DFT results

According to DFT (PBEsol), K₄Li₄TeSe₃ (Pm, No. 6) has a formation energy of -1.14 eV per atom.

At the B3PW91 level, RbZnInBr₆ (P312, No. 149) shows a theoretical band gap of 4.19 eV.

According to PET-OMAD-S+D3(BJ) (machine-learned potential), GaAsS4 (I-4) (remark: doubtful: it relaxed to a cell whose proportions differ from the given one's by over 8%; without LO-TO splitting) has a highest zone-center phonon of 400 cm⁻¹.

At the AM05 level, Hf₅Cd (P4/mmm, No. 123) (+1% uniaxial strain along [100]) shows a density of states within about 0.2 eV of the Fermi level of 1.161 states/eV per atom, an energy relative to the unstrained cell of 0.708 meV/atom and a uniaxial stress, positive in tension of 1.069 GPa.

At the r²SCAN+D3(BJ) level, Mo₂S₃Te (Pm, No. 6) shows a hole mass (harmonic mean over directions) of 0.960 m_e.

At the r2SCAN meta-GGA level, Sc₂HfIn₃ (P4/mmm, No. 123) shows a density of states within about 0.2 eV of the Fermi level of 0.862 states/eV per atom, a Drude plasma energy (mean over directions) of 3.810 eV, a Drude plasma energy (in the basal plane) of 4.137 eV, a Drude plasma energy (along c) of 3.053 eV, a resistivity times mean free path, ρλ (mean over directions) of 15.32 10⁻¹⁶ Ω m² and a resistivity times mean free path, ρλ (in the basal plane) of 12.84 10⁻¹⁶ Ω m².

According to WC, half-Heusler TiCoAs (at 4 GPa) has a theoretical smallest direct gap of 2.091 eV.

At the OFR2 level, CdZn₄S₂Te₃ (R3m, No. 160) (+1.6% biaxial strain in the (10-10) plane, other dimensions held) shows a theoretical band gap of 0.44 eV.